Simulation summary

- Li3CoMnO5 in C2/m: a test of r2SCAN+U's magnetic order (no splitting calculated) average altermagnetic spin splitting (HSE06) 0.000 eV